Calculated properties

## CH2NH adsorbed on Al/Cu-terminated η2-CuAl(001) (axes b < c < a)
r2SCAN+rVV10//rev-vdW-DF2 results
remark: the same calculation in rev-vdW-DF2 missed its lab check on binding energies
ΔG$_{ads}$ (harmonic approximation, 200 °C, 10 Pa): -0.85 eV
ΔG$_{ads}$ (harmonic approximation, 300 °C, 10 Pa): -0.58 eV
ΔG$_{ads}$ (harmonic approximation, 400 °C, 10 Pa): -0.31 eV

## AlH$_2$Cl on aluminum-terminated D0₂₃-structured ZrAl$_3$(110)
r2SCAN+rVV10//rev-vdW-DF2 results
remark: the same calculation in rev-vdW-DF2 missed its lab check on binding energies
ΔG$_{ads}$ (harmonic approximation, 200 °C, 10 Pa): -1.11 eV
ΔG$_{ads}$ (harmonic approximation, 300 °C, 10 Pa): -0.85 eV
ΔG$_{ads}$ (harmonic approximation, 400 °C, 10 Pa): -0.60 eV